Crystal; Space group; System; Method; Remark; Result
the gas-phase dissociation MoCpBr → MoCp + Br; -; -; B2GP-PLYP-D3(BJ)//ωB97X-D3(BJ); not checked against measurements; energy required to break the bond at T = 0 K 4.91 eV
diniobium nitride; P-31m; Cu diffusing by the vacancy mechanism, substituting for Nb, as a complex with a vacant Nb site; PBEsol on r2SCAN geometries; the same calculation in r2SCAN missed its lab check; activation energy of diffusion at a fixed vacancy concentration 2.71 eV
gas-phase reaction CH3CH(CH3)CHC(CH3)CH3 → CH3CHCHC(CH3)CH3 + CH3; -; -; RPBE//PBE0-D3(BJ); -; heat of reaction, ΔH, at 298 K 249.2 kJ mol⁻¹
scission of surface-bound Ir(C2H4)Cl2 into surface-bound IrCl2 and C2H4 on Ir(111); -; -; r2SCAN+rVV10//rev-vdW-DF2; the same calculation in rev-vdW-DF2 missed its lab check; activation energy (E_a) relative to the adsorbed reactant state 0.50 eV
Hf0.5Zr0.5O2:(Y,Ta) in the polar Pca2₁ phase, on 6.25% and 6.25% of cation sites respectively; -; (001) growth plane, -2% biaxial strain, disorder represented by a single quasi-random Hf14Zr14Y2Ta2O64 supercell; LDA; not checked against measurements; theoretical E_g (counting any defect levels) 3.68 eV
parallel-stacked PtSe2 (top)/HfSe2 (bottom) bilayer in the AbC BcA configuration; -; anion positions in capital letters, lowest plane first, strained to remove the lattice mismatch; HSE06 on r2SCAN+rVV10 geometries; not checked against measurements; "valence band maximum at the Γ point with respect to the top-surface vacuum level -6.033 eV; fraction of the VBM state localized on layer 1 from the bottom 90 %; fraction of the VBM state localized on layer 2 from the bottom 10 %; CBM energy at the M point referenced to the top-surface vacuum level -4.881 eV; contribution of layer 1 from the bottom to the conduction band minimum 100 %; contribution of layer 2 from the bottom to the conduction band minimum 0.00 %"
gaseous GeHI⁺; -; doublet, cation of: iodogermylene; ωB97X-D3(BJ); -; "interatomic distance d(Ge-H) 1.560 angstrom; interatomic distance d(Ge-I) 2.379 angstrom; angle between the Ge–H and Ge–I bonds 117 deg"
Si–K pair (neutral atoms, isolated); -; zero of energy at infinitely separated atoms, lowest electronic state obtained; scalar-relativistic ωB97M-V; not checked against measurements; "interatomic potential at 0.15 Å 9543.0 eV; interatomic potential at 0.2 Å 5488.4 eV; interatomic potential at 0.25 Å 3456.7 eV; interatomic potential at 0.3 Å 2357.7 eV; interatomic potential at 0.35 Å 1707.4 eV; interatomic potential at 0.4 Å 1221.1 eV"
the reaction Ru(PF2)(PF3)2* → Ru(PF3)2* + PF2* on Ru(0001); -; -; harmonic transition-state theory on RPBE//rev-vdW-DF2; -; "log10 of the forward rate constant in s⁻¹ at 200 °C 3.9; log10 of the forward rate constant in s⁻¹ at 300 °C 5.4; log10 of the forward rate constant in s⁻¹ at 400 °C 6.4; log10(k_rev/s⁻¹) at 300 °C, per site at unit coverages 9.0"
a single Au adatom at an A step (with a square microfacet) of Cu(111); -; -; transition-state theory on PBEsol with r2SCAN+rVV10's prefactor; the same calculation in r2SCAN+rVV10 missed its lab check on barriers; "per-path rate constant for hopping along the foot of the step at 25 °C 7.6e+06 s⁻¹; per-path rate constant for hopping along the foot of the step at 100 °C 9.5e+07 s⁻¹; per-path rate constant for hopping along the foot of the step at 250 °C 1.7e+09 s⁻¹; per-path rate constant for hopping along the foot of the step at 400 °C 8.3e+09 s⁻¹"
a free-standing (0001) film of 4 cation layers cut from wurtzite (P63mc) GaN; -; 2×2 cell, with 3 × (F⁻ added on the positive face and H⁺ added on the negative face) per 35 Å² cell; r2SCAN+rVV10; "the same calculation in HSE06 missed its lab check; sensitive to the arrangement of H; the k-mesh can miss a band edge"; "ionisation potential from the bulk valence band maximum at the positively polarised face 7.56 eV; ionization energy (IE) from the bulk VBM at the face with negative polarization charge 4.35 eV"
N–Ti pair (neutral atoms, isolated); -; lowest-lying state found, unrestricted orbitals; scalar-relativistic r2SCAN; -; "number of spin-up minus spin-down electrons with the atoms 0.8 Å apart 3; number of spin-up minus spin-down electrons with the atoms 0.9 Å apart 1; number of spin-up minus spin-down electrons with the atoms 1 Å apart 1; number of spin-up minus spin-down electrons with the atoms 1.1 Å apart 1; number of spin-up minus spin-down electrons with the atoms 1.2 Å apart 1; number of spin-up minus spin-down electrons with the atoms 1.3 Å apart 1"
4H-silicon carbide; P63mc; N-N pair (N_C–N_i), 4H polytype, charge +1, spin 1/2, on the quasi-cubic site of C, about Cs symmetry, nucleus: C with 4 Si at 1.86 to 1.89 Å, 2.83 Å from the atom with the most spin, mean of 2 alike; PBEsol on HSE06 geometries; -; "¹³C Fermi contact term a 13.2 MHz; dipolar ¹³C hyperfine coupling constant T (A∥ = a_iso + 2T) 2.98 MHz; integrated spin magnetization in the atom's Voronoi volume 0.028 electrons"
amorphous mixed oxide of indium, gallium and zinc in the atomic proportions 1:1:2; -; "O atom (bonded to 1 Ga and 3 Zn; 2.84 Å from the defect) at an O vacancy holding one H (charge -1; as H on metal; the missing O was bonded to 1 In and 2 Zn; nearest metals Zn at 1.6 Å, Zn at 1.9 Å, In at 2.0 Å, Zn at 3.0 Å and Zn at 3.1 Å)"; HSE06 on r2SCAN geometries; "such values missed their lab check; a learned potential made the glass; it may ionize in a larger cell; metals trap two of the electrons, and in HSE06 such forms are almost never as stable as charge +1; the sign means little, as η is near 1"; nuclear quadrupole coupling constant C_Q of ¹⁷O 2.10 MHz
gas-phase dissociative electron attachment e⁻ + HfCpBr → HfBr + Cp⁻; -; -; ωB97M-V//ωB97X-D3(BJ); "not checked against measurements; a ground state's spin is unsure; spin-contaminated"; E_th (thermochemical, 0 K) 2.90 eV
gas-phase reaction ZrCl4 + NH3 → ZrCl3(NH2) + HCl; -; -; transition-state theory on r2SCAN-D4//PBE0-D3(BJ); "not checked against measurements; the saddle lies below the separated products; the barrier from the reactants' complex may be much higher"; "log10 of the rate per molecule in s⁻¹ at a co-reactant partial pressure of 100 Pa and 200 °C -4.2; log10 of the rate per molecule in s⁻¹ at a co-reactant partial pressure of 100 Pa and 300 °C -2.8; log10 of the rate per molecule in s⁻¹ at a co-reactant partial pressure of 100 Pa and 400 °C -1.8"